a-Ta<sub>2</sub>O<sub>5</sub> with an OH site density of 4.7 sites/nm², HfCl4 adsorbed on a full inhibitor layer of butanethiol (bound by BuSH + OH* → C4H9S* + H2O; 3.1 per nm²), less one molecule per cell,, 1.27 nm² cell; transition-state theory on HSE06-D3(BJ)//r2SCAN+rVV10 (remark: not checked against measurements; one patch of a glass that a learned potential made; the slab has a lower form; with estimated vibrations); Arrhenius activation energy of molecular desorption (250 °C): 2.04 eV; log10 of the rate constant of molecular desorption in s⁻¹ (150 °C): -7.0; log10 of the rate constant of molecular desorption in s⁻¹ (250 °C): -2.3; log10 of the rate constant of molecular desorption in s⁻¹ (350 °C): 0.8
the reaction H2* → 2 H* on Rh(111) precovered with 2.5 (EtCp) per nm², 1.57 nm² cell; rev-vdW-DF2 (remark: this method missed its lab check on clean surfaces' barriers; it binds differently on the clean surface; the clean surface's cell may differ in width); energy of the transition state less that on the clean surface, both relative to the gas: 0.40 eV
wurtzite GaN (space group P63mc), interstitial N, charge +2, spin 1/2, about C1 symmetry, nucleus: Ga with 4 N at 1.89 to 2.05 Å, 2.77 Å from the atom with the most spin; DD-PBE0 on HSE06 geometries; quadrupole coupling eQVzz/h of ⁶⁹Ga: 68.1 MHz; net spin on the atom (in its Voronoi cell): 0.034 electrons
fluorinated (0001)-oriented alpha-phase Al<sub>2</sub>O<sub>3</sub>, fluorine areal density 15.3×10¹⁴ cm⁻², reaction Al(HCOO)2* + F* + HCOOH(g) → Al(HCOO)3* + HF(g) at a top Al atom (originally bonded to 3 O and 3 F), 1.37 nm² cell; HSE06-D3(BJ)//r2SCAN+rVV10 (remark: not checked against measurements); reaction energy of the ligand's uptake: 0.35 eV
reaction Ir(EtCp)(cod)* + H* → Ir(cod)* + EtCpH* on Si-terminated IrSi(011) (axes b < a < c), EtCpH: 1-ethylcyclopentadiene, cod: 1,5-cyclooctadiene; RPBE//rev-vdW-DF2 (remark: this method puts whole depositions too far uphill); reaction energy (each species adsorbed separately): -2.14 eV
hydroxylated (101) surface of α-cristobalite SiO<sub>2</sub>, 4.9 OH nm⁻², all single silanols, reaction O-MoCl4* + H2 → O-MoHCl3* + HCl (co-reactant's ligand exchange; following O-H* + MoCl5 → O-MoCl4* + HCl; the grafted Mo is bonded to one O of the surface), 1.63 nm² cell; HSE06-D3(BJ)//r2SCAN+rVV10 with a CCSD(T) cluster correction (remark: not checked against measurements); adsorption energy before reaction (negative if bound): -0.09 eV; reaction energy (from the separated reactants to the separated products): 0.66 eV; reaction energy (from the separated reactants to the adsorbed products, before desorption): 0.39 eV; desorption energy of the gaseous product: 0.27 eV
Mg replacing In near the interface of an amorphous Al<sub>2</sub>O<sub>3</sub> layer on amorphous In<sub>3</sub>GaZn<sub>2</sub>O<sub>8</sub>, 2.4 Å into the amorphous In3GaZn2O8 from interface 1; r2SCAN meta-GGA (remark: one site in one model; the glass itself may hold the carrier; includes a wider rearrangement of the stack; the same calculation in HSE06 missed its lab check); transition level above valence band of amorphous In3GaZn2O8 (+1/-1): 0.37 eV
N_O defect in a-In-Ga-O (In/Ga = 1/2), at an O site originally bonded to Ga at 1.78 Å, In at 2.05 Å, In at 2.12 Å; HISS (remark: a learned potential made the glass; not checked against measurements, and a related check on crystals missed; a single hole may be bound too weakly; one site in one model); transition level below conduction band (0/-1): 0.54 eV; transition level above valence band (0/-1): 3.24 eV
AlCo (space group Pm-3m), O at a vacancy trap on the Co sublattice, O next to 1 Co and 4 Al, including the vacancy's formation, O taken from O2 gas, removed Co referred to the pure element; RPBE on rescaled r2SCAN geometries (remark: not checked against measurements; run without spin, though r2SCAN would give the crystal moments); solution energy (without zero-point energy): -0.54 eV; solution energy (with zero-point energy from r2SCAN): -0.51 eV
alpha-Ga<sub>2</sub>O<sub>3</sub> (space group R-3c), silicon incorporated on the gallium sublattice (Si<sub>Ga</sub>), charge +1, no free-carrier scattering, 1e20 defects/cm³, averaged over directions; HSE06 (partly with r2SCAN force constants) + T-matrix and Boltzmann transport (remark: the same calculation in r2SCAN missed its lab check on dopants that give free carriers; the defect's scattering is probably a little low); lattice thermal conductivity at 300 K (with only the defect's force-constant change): 14.0 W/(m K)
gaseous MnOF2, name: difluorooxomanganese; CCSD(T)//ωB97X-D3(BJ) (remark: not checked against measurements); anion vertical detachment energy: 3.82 eV
Ga-substituted wurtzite Al<sub>0.75</sub>Sc<sub>0.25</sub>N (8.33% cation-site substitution), (0001) film at -3% biaxial strain, one quasi-random Al32Sc12Ga4N48 cell; DFT-LDA (remark: the same calculation in r2SCAN+rVV10 missed its lab check); optical permittivity perpendicular to c: 5.22; optical permittivity along c: 5.45
low-density a-InGaZnO<sub>4</sub> (ρ = 4.75 g/cm³), Zn atom (bonded to 4 O; 2.91 Å from the defect) at interstitial H (charge -1; as a hydroxyl; nearest metals Zn at 2.4 Å, In at 2.7 Å, In at 2.8 Å, Zn at 2.9 Å and In at 2.9 Å); r2SCAN meta-GGA (remark: not checked against measurements; a learned potential made the glass; metals trap two of the electrons, and in HSE06 such forms are almost never as stable as charge +1; includes a lasting rearrangement of the glass; without the cell's charged background, about 0.2 eV higher per unit of positive charge; with the core hole its sign may differ); initial-state Zn 1s binding-energy shift (relative to its element's mean in the defect-free film): 0.61 eV; initial-state Zn 1s binding-energy shift (relative to the same atom without the defect): 0.48 eV
gaseous TaF5(thf), name: pentafluoro(tetrahydrofuran)tantalum; binary-encounter-Bethe (BEB) theory on Hartree-Fock orbitals with an ωB97M-V threshold (remark: not checked against measurements; Hartree-Fock's electronic state may differ from DFT's); total electron-impact ionization cross section at 100 eV: 17.6 Å²; total electron-impact ionization cross section at 200 eV: 15.7 Å²; total electron-impact ionization cross section at 500 eV: 10.1 Å²; total electron-impact ionization cross section at 1000 eV: 6.34 Å²
aqueous Ti(OH)<sub>2</sub>F-OTi(OH)<sub>3</sub> + H<sub>2</sub>O<sub>2</sub> reaction (Ti–O cleaved, etchant O–O bond preserved, TiO<sub>2</sub> cluster model), 3 further explicit waters, etchant at 1 mol/L, a path on which the metal first binds the new group; r2SCAN-D4/SMD//B3LYP-D4 (remark: this method missed its lab check; in ωB97M-V/SMD it lies below a neighboring minimum, so is no barrier from that side; includes the metal's uptake of water; the metal may hold too few waters; forms with a further bridge, which can be much lower, were left out); Gibbs energy of the third transition state relative to the separated reactants (Ti-O forms and 2 H transfers, 25 °C): -35.9 kJ/mol
Mo(110)-(2×1)-O (θ = 1/2, 3-fold hollow sites), surface Mo atom (bonded to H, O and 10 Mo, and to C of the adsorbate; 1.1 Å below the adsorbate-free surface's top heavy atom) beside reacted imidazole (split into C3H3N2 (on Mo) and H (on Mo)), coverage 0.89 per nm²; r2SCAN on r2SCAN+rVV10 geometries (remark: other products may be lower); Bader charge of Mo (ground state): 0.70 e; Bader charge of Mo (with the core hole, counting its charge): 0.21 e
the reaction CH2C(C)CH* → CH2CC* + CH* on Ru(0001) precovered with 3.9 O per nm², 1.02 nm² cell; r2SCAN+rVV10//rev-vdW-DF2 (remark: not checked against measurements); reaction energy (each species adsorbed separately): -0.30 eV
amorphous multicomponent oxide with In, Ga and Zn cations in a mole ratio of 3:1:2, Zn atom (with a share of the trapped electrons; neighbours O at 1.95, 2.03 and 2.06 Å; nearest metal Ga at 2.42 Å; 1.85 Å from the defect) at an O vacancy (charge 0; the missing O was bonded to 1 In, 1 Ga and 2 Zn; nearest metals Ga at 1.8 Å, Zn at 1.9 Å, Zn at 2.4 Å, In at 2.5 Å and In at 3.4 Å); r2SCAN meta-GGA (remark: a learned potential made the glass); gain of s electrons in the atom's sphere (relative to the same atom without the defect): 0.07
La/P co-substituted rutile TiO<sub>2</sub> (1 La and 1 P per 8 f.u., each replacing one Ti), lowest arrangement found, stress-free, space group P1; r2SCAN+rVV10 (remark: not checked against measurements; the rutile cell is partly reconstructed); largest displacement of O from its ideal site: 1.05 Å
ordered In<sub>0.125</sub>Al<sub>0.875</sub>N (space group Cm), silicon incorporated on the nitrogen sublattice (Si<sub>N</sub>), an ordered alloy, on the 2a site with 4 Al neighbours at a mean 1.94 Å; r2SCAN with HSE06 band edges (remark: the host's gap may be too narrow; this method missed its lab check); transition level above valence band (+1/0): 2.07 eV; transition level below conduction band (+1/0): 2.46 eV; transition level above valence band (0/-1): 2.79 eV; transition level below conduction band (0/-1): 1.74 eV
SiO<sub>2</sub> (amorphous, Si:OH = 6:1, model formula Si<sub>36</sub>O<sub>75</sub>H<sub>6</sub>), reaction Si-OH + HCl → Si-Cl + H2O of one molecule with one Si-OH bond, at one 1.62 Å bond picked as typical, with the attacked Si bonded to 4 O, and the leaving O to 1 H and 1 Si at an angle of 114° to the bond; r2SCAN+rVV10 (remark: this method missed its lab check on reaction energies; the glass is a bond-switching model); reaction energy (from the free gas and the empty glass, with the by-product removed to the gas, negative if favourable): 0.33 eV
PCl<sub>3</sub>/Si(100)-(2×1) with OH and H on opposite ends of each dimer and every OH on the same side of the row, coverage 0.85 per nm², intact; r2SCAN+rVV10 (remark: not checked against measurements; at best metastable, as a reacted form is lower in r2SCAN+rVV10); adsorption energy (negative if bound): -0.45 eV
reaction HF* + O* → OH* + F* on Al-terminated θ-CuAl2(001); harmonic transition-state theory on optB88-vdW//rev-vdW-DF2 (remark: the same calculation in rev-vdW-DF2 missed its lab check on barriers); log10 of the backward rate constant in s⁻¹ (300 °C, per site at unit coverages): 0.7
amorphous multicomponent oxide with In, Ga and Zn cations in a mole ratio of 4:2:3, Ga atom (bonded to 4 O at 1.82 to 1.92 Å), defect-free, quenched sample 4; r2SCAN with semicore states (remark: such values missed their lab check; a learned potential made the glass); quadrupole coupling C_Q of ⁷¹Ga: -22.9 MHz